* cubic MnGa (space group P213, #198): PBEsol+SOC electronic DOS in a window of about ±0.2 eV centered on the Fermi energy 0.859 states/eV per atom, largest atomic spin magnetic moment 2.854 μB, largest single-atom μ_orb (magnitude) 0.016 μB
* cubic TaCr2 (space group Fd-3m, #227): MN12-SX electronic DOS in a window of about ±0.2 eV centered on the Fermi energy 0.483 states/eV per atom
* HfNb3CN3 (space group P3m1): r2SCAN electronic DOS in a window of about ±0.2 eV centered on the Fermi energy 0.395 states/eV per atom
* cubic Cu3AsS4 (space group P-43m, #215), uniaxial strain ∥ [110]: -2%: OFR2 electronic DOS in a window of about ±0.2 eV centered on the Fermi energy 0.309 states/eV per atom, total energy per atom referenced to zero strain 2.213 meV per atom, σ_uniaxial (tensile > 0) -1.544 GPa
* MgYIr2Ga2 (space group P-3m1): HSE12s electronic DOS in a window of about ±0.2 eV centered on the Fermi energy 0.163 states/eV per atom
* WMo8 (space group I4/mmm): AM05 electronic DOS in a window of about ±0.2 eV centered on the Fermi energy 0.604 states/eV per atom
* CaCrF6 (space group R-3): PBEsol+SOC electronic DOS in a window of about ±0.2 eV centered on the Fermi energy 0.934 states/eV per atom, largest atomic spin magnetic moment 1.885 μB, largest single-atom μ_orb (magnitude) 0.128 μB
* tetragonal VRu2Zn (space group P4/mmm, #123), uniaxial strain ∥ [110]: -1.5%: HSE03 electronic DOS in a window of about ±0.2 eV centered on the Fermi energy 0.516 states/eV per atom, average electron speed at the Fermi level 4.395 10⁵ m/s, total energy per atom referenced to zero strain 2.943 meV per atom, σ_uniaxial (tensile > 0) -4.737 GPa